Relaxed structures from a DFT study of these cases:
- a 2-atom Zn cluster on β-Si3N4(10-10) with 4.5 NH2 and 4.5 NH per nm²
- a single Zn adatom on β-Si3N4(10-10) with 4.5 NH2 and 4.5 NH per nm²
- a 3-atom Zn cluster on β-Si3N4(10-10) with 4.5 NH2 and 4.5 NH per nm²
- a 4-atom Zn cluster on β-Si3N4(10-10) with 4.5 NH2 and 4.5 NH per nm²
- a 5-atom Zn cluster on β-Si3N4(10-10) with 4.5 NH2 and 4.5 NH per nm²
- a 6-atom Zn cluster on β-Si3N4(10-10) with 4.5 NH2 and 4.5 NH per nm²

They can include metastable forms and reference structures, such as a clean host or a free molecule. Learned potentials proposed many of the starting structures, and made any amorphous part.

A slab (H30N54Si36Zn4), relaxed in PBEsol with the first 48 atoms held:
124
Lattice="11.5584 0 0 -1.5723 11.451 0 0 0 27.6" pbc="T T F"
H 10.956 0.417 2
H 8.768 2.326 2
H 6.58 4.234 2
H 4.391 6.142 2
H 2.203 8.051 2
H 0.014 9.96 2
H 4.838 0.961 3.159
H 2.649 2.87 3.159
H 0.461 4.778 3.159
H 9.831 6.686 3.159
H 7.642 8.595 3.159
H 5.454 10.504 3.159
Si 10.872 0.317 3.477
Si 8.683 2.225 3.477
Si 6.495 4.134 3.477
Si 4.306 6.042 3.477
Si 2.118 7.951 3.477
Si -0.071 9.859 3.477
N 5.232 0.477 3.956
N 9.247 0.663 3.975
N 3.044 2.386 3.956
N 7.058 2.571 3.975
N 0.855 4.294 3.956
N 4.87 4.48 3.975
N 10.225 6.203 3.956
N 2.681 6.388 3.975
N 8.037 8.111 3.956
N 0.493 8.297 3.975
N 5.848 10.02 3.956
N 9.863 10.205 3.975
N 0.355 1.511 4.179
N 9.725 3.42 4.179
N 7.536 5.328 4.179
N 5.348 7.237 4.179
N 3.159 9.145 4.179
N 0.971 11.054 4.179
Si 1.998 1.186 4.629
Si -0.19 3.095 4.629
Si 9.18 5.004 4.629
Si 6.991 6.912 4.629
Si 4.803 8.82 4.629
Si 2.614 10.729 4.629
Si 6.138 1.516 4.997
Si 3.95 3.425 4.997
Si 1.761 5.333 4.997
Si -0.427 7.242 4.997
Si 8.943 9.15 4.997
Si 6.754 11.059 4.997
N 2.88 4.423 5.949
N 0.686 6.322 5.948
N 7.257 0.604 5.957
N 5.069 2.514 5.955
N 10.062 8.236 5.956
N 7.878 10.146 5.959
N 2.126 1.28 6.366
N -0.057 3.199 6.365
N 9.299 5.1 6.359
N 7.096 6.995 6.356
N 4.917 8.908 6.36
N 2.745 10.821 6.362
Si 3.267 0.378 7.316
Si 1.082 2.305 7.322
Si 10.437 4.201 7.319
Si 8.235 6.095 7.314
Si 6.044 7.994 7.318
Si 3.87 9.91 7.326
Si 7.383 0.746 7.689
Si 5.201 2.665 7.688
Si 3.02 4.573 7.68
Si 0.828 6.468 7.673
Si 10.191 8.371 7.686
Si 8.003 10.278 7.69
N 2.468 6.157 8.138
N 0.277 8.046 8.15
N 9.032 0.417 8.16
N 6.841 2.329 8.173
N 4.656 4.247 8.158
N 9.654 9.959 8.188
N 4.156 1.451 8.335
N 2.001 3.348 8.325
N -0.202 5.258 8.293
N 9.14 7.173 8.294
N 6.951 9.078 8.296
N 4.757 10.998 8.322
N 0.18 1.268 8.41
N 9.546 3.169 8.406
N 7.353 5.075 8.404
N 5.164 6.984 8.423
N 2.982 8.892 8.429
N 0.801 10.787 8.394
Si 10.097 1.593 8.845
Si -0.83 11.148 8.846
Si 7.908 3.503 8.884
Si 5.723 5.403 8.904
Si 3.528 7.3 8.892
Si 1.338 9.206 8.863
H 4.567 0.963 9.135
H 2.417 2.862 9.122
H -0.275 5.155 9.307
H 8.926 7.157 9.298
H 6.987 8.84 9.295
H 4.972 10.647 9.263
N 9.962 1.342 10.597
N 7.881 3.256 10.607
N 5.689 5.12 10.611
N 3.438 6.977 10.586
N 1.079 9.036 10.579
N -0.95 11.046 10.611
H 9.042 1.76 10.876
H 0.658 8.149 10.881
H -0.311 10.267 10.902
H 0.986 0.449 11.046
H 6.942 3.503 10.965
H 4.755 5.36 10.971
H 2.515 6.832 10.993
H 10.675 1.877 11.108
H 8.536 3.892 11.08
H 6.35 5.747 11.097
H 4.018 7.575 11.19
H 1.857 9.276 11.197
Zn 8.545 10.696 11.192
Zn 8.01 8.154 11.518
Zn 10.121 6.558 11.596
Zn 5.985 9.639 11.572

A slab (H30N54Si36Zn4), relaxed in rev-vdW-DF2 with the first 48 atoms held:
124
Lattice="11.5584 0 0 -1.5723 11.451 0 0 0 27.6" pbc="T T F"
H 10.956 0.417 2
H 8.768 2.326 2
H 6.58 4.234 2
H 4.391 6.142 2
H 2.203 8.051 2
H 0.014 9.96 2
H 4.838 0.961 3.159
H 2.649 2.87 3.159
H 0.461 4.778 3.159
H 9.831 6.686 3.159
H 7.642 8.595 3.159
H 5.454 10.504 3.159
Si 10.872 0.317 3.477
Si 8.683 2.225 3.477
Si 6.495 4.134 3.477
Si 4.306 6.042 3.477
Si 2.118 7.951 3.477
Si -0.071 9.859 3.477
N 5.232 0.477 3.956
N 9.247 0.663 3.975
N 3.044 2.386 3.956
N 7.058 2.571 3.975
N 0.855 4.294 3.956
N 4.87 4.48 3.975
N 10.225 6.203 3.956
N 2.681 6.388 3.975
N 8.037 8.111 3.956
N 0.493 8.297 3.975
N 5.848 10.02 3.956
N 9.863 10.205 3.975
N 0.355 1.511 4.179
N 9.725 3.42 4.179
N 7.536 5.328 4.179
N 5.348 7.237 4.179
N 3.159 9.145 4.179
N 0.971 11.054 4.179
Si 1.998 1.186 4.629
Si -0.19 3.095 4.629
Si 9.18 5.004 4.629
Si 6.991 6.912 4.629
Si 4.803 8.82 4.629
Si 2.614 10.729 4.629
Si 6.138 1.516 4.997
Si 3.95 3.425 4.997
Si 1.761 5.333 4.997
Si -0.427 7.242 4.997
Si 8.943 9.15 4.997
Si 6.754 11.059 4.997
N 7.256 0.602 5.961
N 5.065 2.51 5.958
N 2.875 4.417 5.952
N 0.684 6.321 5.952
N 10.062 8.237 5.961
N 7.878 10.146 5.963
N 2.122 1.277 6.369
N -0.065 3.191 6.368
N 9.296 5.097 6.364
N 7.096 6.994 6.362
N 4.918 8.905 6.365
N 2.742 10.818 6.365
Si 3.266 0.377 7.324
Si 1.078 2.3 7.329
Si 10.434 4.198 7.328
Si 8.236 6.097 7.327
Si 6.047 7.997 7.33
Si 3.873 9.912 7.332
Si 7.393 0.754 7.694
Si 5.209 2.671 7.692
Si 3.026 4.578 7.683
Si 0.832 6.473 7.679
Si 10.199 8.381 7.693
Si 8.013 10.288 7.698
N 2.475 6.163 8.138
N 9.042 0.428 8.171
N 6.85 2.34 8.175
N 4.665 4.257 8.155
N 0.286 8.054 8.161
N 9.665 9.97 8.201
N 4.16 1.457 8.328
N 1.993 3.361 8.321
N -0.204 5.264 8.3
N 9.148 7.179 8.3
N 6.962 9.082 8.304
N 4.771 10.999 8.318
N 0.188 1.277 8.44
N 9.551 3.178 8.434
N 7.361 5.086 8.438
N 2.991 8.899 8.447
N 0.808 10.795 8.418
N 5.172 6.995 8.454
Si 10.103 1.599 8.878
Si 7.911 3.507 8.908
Si 5.724 5.406 8.925
Si 3.529 7.304 8.908
Si 1.347 9.213 8.883
Si -0.823 11.156 8.88
H 4.448 1.058 9.221
H 2.291 2.958 9.209
H -0.209 5.097 9.306
H 9.009 7.102 9.31
H 6.991 8.864 9.302
H 4.919 10.7 9.286
N 9.974 1.345 10.627
N 7.857 3.236 10.629
N 5.655 5.09 10.629
N 3.402 6.957 10.599
N 1.107 9.037 10.603
N -0.934 11.058 10.647
H 9.053 1.726 10.923
H 0.695 8.156 10.919
H 6.914 3.439 10.987
H 4.717 5.301 10.988
H 2.474 6.781 10.98
H -0.29 10.306 10.96
H 0.963 0.475 11.086
H 8.497 3.856 11.139
H 10.677 1.878 11.151
H 6.309 5.682 11.16
H 3.95 7.539 11.241
H 1.887 9.287 11.213
Zn 8.531 10.636 11.348
Zn 7.889 8.023 11.681
Zn 5.838 9.706 11.746
Zn 10.177 6.396 11.75

A slab (H30N54Si36Zn4), relaxed in PBEsol with the first 48 atoms held:
124
Lattice="11.5584 0 0 -1.5723 11.451 0 0 0 27.6" pbc="T T F"
H 10.956 0.417 2
H 8.768 2.326 2
H 6.58 4.234 2
H 4.391 6.142 2
H 2.203 8.051 2
H 0.014 9.96 2
H 4.838 0.961 3.159
H 2.649 2.87 3.159
H 0.461 4.778 3.159
H 9.831 6.686 3.159
H 7.642 8.595 3.159
H 5.454 10.504 3.159
Si 10.872 0.317 3.477
Si 8.683 2.225 3.477
Si 6.495 4.134 3.477
Si 4.306 6.042 3.477
Si 2.118 7.951 3.477
Si -0.071 9.859 3.477
N 5.232 0.477 3.956
N 9.247 0.663 3.975
N 3.044 2.386 3.956
N 7.058 2.571 3.975
N 0.855 4.294 3.956
N 4.87 4.48 3.975
N 10.225 6.203 3.956
N 2.681 6.388 3.975
N 8.037 8.111 3.956
N 0.493 8.297 3.975
N 5.848 10.02 3.956
N 9.863 10.205 3.975
N 0.355 1.511 4.179
N 9.725 3.42 4.179
N 7.536 5.328 4.179
N 5.348 7.237 4.179
N 3.159 9.145 4.179
N 0.971 11.054 4.179
Si 1.998 1.186 4.629
Si -0.19 3.095 4.629
Si 9.18 5.004 4.629
Si 6.991 6.912 4.629
Si 4.803 8.82 4.629
Si 2.614 10.729 4.629
Si 6.138 1.516 4.997
Si 3.95 3.425 4.997
Si 1.761 5.333 4.997
Si -0.427 7.242 4.997
Si 8.943 9.15 4.997
Si 6.754 11.059 4.997
N 2.882 4.412 5.948
N 7.261 0.604 5.955
N 5.069 2.506 5.952
N 0.699 6.323 5.953
N 10.067 8.232 5.955
N 7.877 10.14 5.957
N 2.11 1.307 6.361
N -0.09 3.212 6.365
N 9.279 5.118 6.369
N 7.09 7.028 6.365
N 4.896 8.919 6.36
N 2.708 10.826 6.356
Si 3.235 0.383 7.317
Si 1.054 2.301 7.318
Si 10.428 4.22 7.322
Si 8.226 6.124 7.321
Si 6.03 8.025 7.325
Si 3.838 9.921 7.317
Si 7.38 0.737 7.686
Si 5.196 2.645 7.679
Si 3.009 4.56 7.675
Si 0.833 6.471 7.685
Si 10.205 8.377 7.688
Si 8.007 10.28 7.688
N 4.651 4.229 8.143
N 9.031 0.415 8.161
N 6.842 2.331 8.168
N 2.475 6.134 8.163
N 0.287 8.046 8.16
N 9.652 9.954 8.171
N 4.155 1.445 8.293
N 1.952 3.372 8.309
N -0.23 5.278 8.344
N 9.158 7.162 8.341
N 6.976 9.061 8.326
N 4.775 10.974 8.288
N 0.143 1.283 8.4
N 9.518 3.197 8.417
N 7.314 5.105 8.409
N 5.136 7.008 8.426
N 2.946 8.911 8.414
N 0.76 10.822 8.401
Si 10.065 1.615 8.848
Si 7.881 3.529 8.852
Si 5.668 5.423 8.858
Si 3.487 7.341 8.894
Si 1.304 9.253 8.899
Si -0.875 11.159 8.879
H 10.717 5.687 9.058
H 8.583 7.525 9.106
H 1.496 3.603 9.191
H 6.551 9.278 9.236
H 4.111 1.303 9.305
H 4.586 10.981 9.299
N 9.872 1.464 10.602
N 7.784 3.354 10.613
N 5.523 5.135 10.574
N 3.212 7.253 10.599
N 1.036 9.173 10.607
N -1.108 11.088 10.604
H 10.428 0.621 10.888
H 6.915 3.854 10.908
H 4.714 4.595 10.876
H 3.306 6.342 11.045
H 1.408 8.284 10.969
H -0.771 10.176 10.953
H 1.035 0.34 11.087
H 10.299 2.262 11.087
H 8.561 3.846 11.069
H 1.543 9.917 11.108
H 5.688 5.914 11.213
H 3.698 7.966 11.161
Zn 7.797 1.276 11.28
Zn 5.3 0.405 11.682
Zn 5.563 10.165 11.694
Zn 6.87 0.284 13.608

A slab (H30N54Si36Zn4), relaxed in rev-vdW-DF2 with the first 48 atoms held:
124
Lattice="11.5584 0 0 -1.5723 11.451 0 0 0 27.6" pbc="T T F"
H 10.956 0.417 2
H 8.768 2.326 2
H 6.58 4.234 2
H 4.391 6.142 2
H 2.203 8.051 2
H 0.014 9.96 2
H 4.838 0.961 3.159
H 2.649 2.87 3.159
H 0.461 4.778 3.159
H 9.831 6.686 3.159
H 7.642 8.595 3.159
H 5.454 10.504 3.159
Si 10.872 0.317 3.477
Si 8.683 2.225 3.477
Si 6.495 4.134 3.477
Si 4.306 6.042 3.477
Si 2.118 7.951 3.477
Si -0.071 9.859 3.477
N 5.232 0.477 3.956
N 9.247 0.663 3.975
N 3.044 2.386 3.956
N 7.058 2.571 3.975
N 0.855 4.294 3.956
N 4.87 4.48 3.975
N 10.225 6.203 3.956
N 2.681 6.388 3.975
N 8.037 8.111 3.956
N 0.493 8.297 3.975
N 5.848 10.02 3.956
N 9.863 10.205 3.975
N 0.355 1.511 4.179
N 9.725 3.42 4.179
N 7.536 5.328 4.179
N 5.348 7.237 4.179
N 3.159 9.145 4.179
N 0.971 11.054 4.179
Si 1.998 1.186 4.629
Si -0.19 3.095 4.629
Si 9.18 5.004 4.629
Si 6.991 6.912 4.629
Si 4.803 8.82 4.629
Si 2.614 10.729 4.629
Si 6.138 1.516 4.997
Si 3.95 3.425 4.997
Si 1.761 5.333 4.997
Si -0.427 7.242 4.997
Si 8.943 9.15 4.997
Si 6.754 11.059 4.997
N 7.261 0.605 5.96
N 5.069 2.506 5.956
N 2.878 4.41 5.952
N 0.696 6.321 5.955
N 10.065 8.231 5.959
N 7.876 10.14 5.961
N 2.108 1.301 6.366
N -0.092 3.207 6.369
N 9.276 5.113 6.372
N 7.088 7.024 6.367
N 4.896 8.915 6.364
N 2.709 10.823 6.361
Si 3.239 0.384 7.329
Si 1.052 2.299 7.327
Si 10.427 4.218 7.331
Si 8.226 6.125 7.329
Si 6.034 8.025 7.334
Si 3.843 9.922 7.327
Si 7.39 0.747 7.695
Si 5.205 2.652 7.687
Si 3.015 4.566 7.679
Si 0.841 6.48 7.688
Si 10.211 8.385 7.694
Si 8.014 10.288 7.697
N 4.659 4.239 8.144
N 9.041 0.426 8.17
N 6.854 2.343 8.183
N 2.485 6.146 8.159
N 0.298 8.057 8.162
N 9.661 9.964 8.178
N 4.168 1.445 8.302
N 1.966 3.368 8.311
N -0.208 5.272 8.333
N 9.169 7.165 8.332
N 6.977 9.071 8.325
N 4.781 10.982 8.293
N 0.152 1.29 8.43
N 9.529 3.207 8.449
N 7.321 5.117 8.435
N 2.959 8.919 8.443
N 0.77 10.829 8.427
N 5.145 7.017 8.45
Si 10.071 1.621 8.881
Si 7.89 3.542 8.883
Si 5.672 5.428 8.878
Si 3.494 7.344 8.911
Si 1.312 9.256 8.92
Si -0.867 11.165 8.904
H -0.701 5.558 9.18
H 8.726 7.399 9.221
H 4.152 1.279 9.312
H 1.602 3.501 9.253
H 6.647 9.193 9.286
H 4.648 10.931 9.307
N 9.857 1.454 10.631
N 7.798 3.378 10.646
N 5.501 5.129 10.591
N 3.201 7.214 10.615
N 1.03 9.15 10.628
N -1.107 11.073 10.629
H 10.375 0.6 10.926
H 4.691 4.587 10.885
H 6.945 3.874 10.963
H 3.241 6.29 11.034
H 1.373 8.255 10.991
H -0.792 10.157 10.979
H 1.028 0.317 11.132
H 8.589 3.841 11.106
H 10.283 2.23 11.15
H 5.671 5.895 11.243
H 3.698 7.886 11.212
H 1.527 9.882 11.155
Zn 7.732 1.255 11.352
Zn 5.133 0.44 11.765
Zn 5.463 10.116 11.797
Zn 6.776 0.327 13.767

A slab (H30N54Si36Zn5), relaxed in r2SCAN+rVV10 with the first 48 atoms held:
125
Lattice="11.5584 0 0 -1.5723 11.451 0 0 0 27.6" pbc="T T F"
H 10.956 0.417 2
H 8.768 2.326 2
H 6.58 4.234 2
H 4.391 6.142 2
H 2.203 8.051 2
H 0.014 9.96 2
H 4.838 0.961 3.159
H 2.649 2.87 3.159
H 0.461 4.778 3.159
H 9.831 6.686 3.159
H 7.642 8.595 3.159
H 5.454 10.504 3.159
Si 10.872 0.317 3.477
Si 8.683 2.225 3.477
Si 6.495 4.134 3.477
Si 4.306 6.042 3.477
Si 2.118 7.951 3.477
Si -0.071 9.859 3.477
N 5.232 0.477 3.956
N 9.247 0.663 3.975
N 3.044 2.386 3.956
N 7.058 2.571 3.975
N 0.855 4.294 3.956
N 4.87 4.48 3.975
N 10.225 6.203 3.956
N 2.681 6.388 3.975
N 8.037 8.111 3.956
N 0.493 8.297 3.975
N 5.848 10.02 3.956
N 9.863 10.205 3.975
N 0.355 1.511 4.179
N 9.725 3.42 4.179
N 7.536 5.328 4.179
N 5.348 7.237 4.179
N 3.159 9.145 4.179
N 0.971 11.054 4.179
Si 1.998 1.186 4.629
Si -0.19 3.095 4.629
Si 9.18 5.004 4.629
Si 6.991 6.912 4.629
Si 4.803 8.82 4.629
Si 2.614 10.729 4.629
Si 6.138 1.516 4.997
Si 3.95 3.425 4.997
Si 1.761 5.333 4.997
Si -0.427 7.242 4.997
Si 8.943 9.15 4.997
Si 6.754 11.059 4.997
N 7.247 0.593 5.947
N 5.058 2.504 5.946
N 2.873 4.417 5.946
N 0.686 6.328 5.947
N 10.059 8.238 5.946
N 7.87 10.145 5.944
N 2.123 1.267 6.357
N -0.066 3.175 6.358
N 9.304 5.081 6.358
N 7.115 6.988 6.356
N 4.929 8.902 6.356
N 2.74 10.81 6.357
Si 3.239 0.342 7.307
Si 1.047 2.248 7.307
Si 10.412 4.152 7.308
Si 8.222 6.058 7.306
Si 6.037 7.97 7.305
Si 3.855 9.884 7.309
Si 7.365 0.72 7.676
Si 5.179 2.63 7.674
Si 2.993 4.539 7.674
Si 0.804 6.445 7.676
Si 10.173 8.352 7.672
Si 7.982 10.263 7.671
N 6.81 2.294 8.148
N 8.999 0.383 8.154
N 4.622 4.203 8.153
N 2.433 6.11 8.162
N 0.243 8.016 8.169
N 9.613 9.921 8.165
N 4.131 1.42 8.305
N 1.946 3.326 8.305
N -0.239 5.226 8.31
N 9.142 7.125 8.303
N 6.959 9.032 8.294
N 4.756 10.955 8.299
N 0.152 1.207 8.365
N 9.523 3.115 8.371
N 7.336 5.023 8.371
N 5.147 6.93 8.365
N 2.957 8.839 8.361
N 0.766 10.749 8.361
Si 3.524 7.27 8.848
Si 1.336 9.182 8.844
Si -0.858 11.089 8.839
Si 10.081 1.542 8.851
Si 7.892 3.447 8.854
Si 5.708 5.358 8.855
H 2.322 2.874 9.13
H 0.196 4.725 9.079
H 9.581 6.612 9.062
H 7.353 8.555 9.098
H 4.466 0.999 9.162
H 5.035 10.577 9.199
N 10.038 1.284 10.56
N 7.84 3.167 10.552
N 5.668 5.101 10.557
N 3.488 7.041 10.559
N 1.3 8.974 10.564
N -0.911 10.857 10.56
H 9.13 1.527 10.949
H 6.927 3.369 10.949
H 9.745 11.159 10.926
H 4.764 5.309 10.969
H 2.59 7.279 10.968
H 0.427 9.307 10.964
H 10.742 1.801 11.081
H 8.536 3.669 11.097
H 6.386 5.585 11.084
H 4.218 7.526 11.069
H 2.069 9.411 11.059
H -0.199 11.377 11.065
Zn 9.234 8.343 11.203
Zn -0.45 6.547 11.346
Zn 1.435 4.676 11.422
Zn 6.949 9.762 11.4
Zn 10.65 4.291 12.673

A slab (H30N54Si36Zn5), relaxed in r2SCAN+rVV10 with the first 48 atoms held:
125
Lattice="11.5584 0 0 -1.5723 11.451 0 0 0 27.6" pbc="T T F"
H 10.956 0.417 2
H 8.768 2.326 2
H 6.58 4.234 2
H 4.391 6.142 2
H 2.203 8.051 2
H 0.014 9.96 2
H 4.838 0.961 3.159
H 2.649 2.87 3.159
H 0.461 4.778 3.159
H 9.831 6.686 3.159
H 7.642 8.595 3.159
H 5.454 10.504 3.159
Si 10.872 0.317 3.477
Si 8.683 2.225 3.477
Si 6.495 4.134 3.477
Si 4.306 6.042 3.477
Si 2.118 7.951 3.477
Si -0.071 9.859 3.477
N 5.232 0.477 3.956
N 9.247 0.663 3.975
N 3.044 2.386 3.956
N 7.058 2.571 3.975
N 0.855 4.294 3.956
N 4.87 4.48 3.975
N 10.225 6.203 3.956
N 2.681 6.388 3.975
N 8.037 8.111 3.956
N 0.493 8.297 3.975
N 5.848 10.02 3.956
N 9.863 10.205 3.975
N 0.355 1.511 4.179
N 9.725 3.42 4.179
N 7.536 5.328 4.179
N 5.348 7.237 4.179
N 3.159 9.145 4.179
N 0.971 11.054 4.179
Si 1.998 1.186 4.629
Si -0.19 3.095 4.629
Si 9.18 5.004 4.629
Si 6.991 6.912 4.629
Si 4.803 8.82 4.629
Si 2.614 10.729 4.629
Si 6.138 1.516 4.997
Si 3.95 3.425 4.997
Si 1.761 5.333 4.997
Si -0.427 7.242 4.997
Si 8.943 9.15 4.997
Si 6.754 11.059 4.997
N 7.254 0.603 5.946
N 5.06 2.505 5.948
N 2.871 4.413 5.947
N 0.684 6.325 5.947
N 10.056 8.234 5.946
N 7.867 10.143 5.947
N 2.124 1.267 6.357
N -0.063 3.177 6.355
N 9.304 5.084 6.354
N 7.116 6.993 6.355
N 4.925 8.897 6.356
N 2.742 10.812 6.358
Si 3.243 0.346 7.309
Si 1.056 2.258 7.306
Si 10.422 4.164 7.303
Si 8.228 6.066 7.305
Si 6.038 7.97 7.306
Si 3.852 9.882 7.308
Si 7.366 0.723 7.673
Si 5.181 2.634 7.676
Si 2.995 4.543 7.675
Si 0.806 6.449 7.674
Si 10.174 8.353 7.672
Si 7.984 10.261 7.673
N 9.621 9.931 8.149
N 9.001 0.385 8.166
N 6.814 2.296 8.154
N 4.627 4.208 8.156
N 2.437 6.116 8.152
N 0.247 8.023 8.162
N 4.146 1.415 8.299
N 1.952 3.329 8.302
N -0.237 5.237 8.292
N 9.13 7.143 8.293
N 6.941 9.048 8.291
N 4.769 10.947 8.303
N 0.155 1.214 8.364
N 9.525 3.122 8.36
N 7.337 5.028 8.367
N 5.148 6.936 8.373
N 2.959 8.842 8.369
N 0.772 10.751 8.363
Si 10.086 1.556 8.831
Si 7.895 3.457 8.845
Si -0.852 11.093 8.825
Si 5.71 5.364 8.857
Si 3.52 7.269 8.855
Si 1.336 9.181 8.851
H 9.47 6.705 9.142
H 5.213 10.439 9.059
H 4.437 1.023 9.187
H 2.278 2.912 9.164
H 0.056 4.844 9.178
H 7.245 8.655 9.175
N 10.036 1.349 10.563
N 7.861 3.205 10.558
N 5.678 5.103 10.562
N 3.471 7.002 10.557
N 1.294 8.956 10.563
N -0.928 10.895 10.56
H 9.133 1.677 10.91
H 6.943 3.418 10.941
H 9.811 11.385 10.919
H 10.74 1.901 11.047
H 4.771 5.316 10.963
H 2.558 7.173 10.964
H 0.408 9.18 10.998
H 8.54 3.769 11.063
H 6.382 5.62 11.076
H 4.161 7.518 11.091
H 2.039 9.415 11.074
H -0.113 11.242 11.054
Zn 6.257 0.123 11.514
Zn 9.196 8.843 11.487
Zn 7.154 10.445 11.535
Zn 10.628 6.551 11.554
Zn 8.754 10.335 13.568

A slab (H30N54Si36Zn5), relaxed in r2SCAN+rVV10 with the first 48 atoms held:
125
Lattice="11.5584 0 0 -1.5723 11.451 0 0 0 27.6" pbc="T T F"
H 10.956 0.417 2
H 8.768 2.326 2
H 6.58 4.234 2
H 4.391 6.142 2
H 2.203 8.051 2
H 0.014 9.96 2
H 4.838 0.961 3.159
H 2.649 2.87 3.159
H 0.461 4.778 3.159
H 9.831 6.686 3.159
H 7.642 8.595 3.159
H 5.454 10.504 3.159
Si 10.872 0.317 3.477
Si 8.683 2.225 3.477
Si 6.495 4.134 3.477
Si 4.306 6.042 3.477
Si 2.118 7.951 3.477
Si -0.071 9.859 3.477
N 5.232 0.477 3.956
N 9.247 0.663 3.975
N 3.044 2.386 3.956
N 7.058 2.571 3.975
N 0.855 4.294 3.956
N 4.87 4.48 3.975
N 10.225 6.203 3.956
N 2.681 6.388 3.975
N 8.037 8.111 3.956
N 0.493 8.297 3.975
N 5.848 10.02 3.956
N 9.863 10.205 3.975
N 0.355 1.511 4.179
N 9.725 3.42 4.179
N 7.536 5.328 4.179
N 5.348 7.237 4.179
N 3.159 9.145 4.179
N 0.971 11.054 4.179
Si 1.998 1.186 4.629
Si -0.19 3.095 4.629
Si 9.18 5.004 4.629
Si 6.991 6.912 4.629
Si 4.803 8.82 4.629
Si 2.614 10.729 4.629
Si 6.138 1.516 4.997
Si 3.95 3.425 4.997
Si 1.761 5.333 4.997
Si -0.427 7.242 4.997
Si 8.943 9.15 4.997
Si 6.754 11.059 4.997
N 7.258 0.606 5.947
N 5.074 2.517 5.948
N 2.879 4.417 5.949
N 0.683 6.32 5.941
N 10.051 8.232 5.94
N 7.866 10.141 5.945
N 2.119 1.265 6.356
N -0.057 3.183 6.356
N 9.311 5.096 6.357
N 7.121 7.006 6.356
N 4.92 8.905 6.352
N 2.725 10.804 6.355
Si 3.241 0.348 7.31
Si 1.066 2.267 7.308
Si 10.439 4.182 7.302
Si 8.251 6.101 7.304
Si 6.048 7.997 7.305
Si 3.853 9.892 7.307
Si 7.378 0.724 7.67
Si 5.186 2.643 7.674
Si 3.003 4.558 7.678
Si 0.817 6.47 7.665
Si 10.19 8.378 7.661
Si 7.998 10.275 7.667
N 2.454 6.139 8.137
N 0.268 8.054 8.106
N 9.638 9.959 8.129
N 9.018 0.402 8.153
N 6.832 2.309 8.163
N 4.645 4.223 8.162
N 4.142 1.438 8.273
N 1.958 3.349 8.295
N -0.227 5.258 8.297
N 9.156 7.165 8.293
N 6.96 9.068 8.276
N 4.764 10.972 8.272
N 0.173 1.234 8.382
N 9.537 3.13 8.353
N 7.349 5.058 8.368
N 5.158 6.965 8.374
N 2.969 8.868 8.39
N 0.787 10.777 8.403
Si 10.099 1.561 8.833
Si 7.915 3.495 8.805
Si 5.715 5.396 8.845
Si 3.527 7.292 8.864
Si 1.335 9.186 8.864
Si -0.848 11.103 8.857
H 4.286 1.157 9.237
H 2.193 2.998 9.216
H 0.093 4.847 9.164
H 9.468 6.757 9.163
H 7.046 8.827 9.253
H 4.846 10.733 9.252
N 1.236 8.821 10.545
N 9.971 1.438 10.553
N 7.851 3.327 10.576
N 5.716 5.173 10.564
N 3.481 7 10.56
N -0.922 10.801 10.55
H 8.752 3.013 10.943
H 4.773 5.225 10.941
H 2.556 7.168 10.942
H 0.313 9.019 10.915
H 9.395 0.705 10.95
H 7.498 4.166 11.024
H 6.24 5.902 11.041
H 9.731 10.741 10.99
H 10.817 1.548 11.093
H 4.144 7.541 11.104
H 1.911 9.3 11.135
Zn 6.448 1.957 11.234
H -0.266 11.284 11.152
Zn 4.774 0.005 11.505
Zn 3.711 2.337 11.969
Zn 5.65 10.859 12.085
Zn 5.617 1.022 13.547
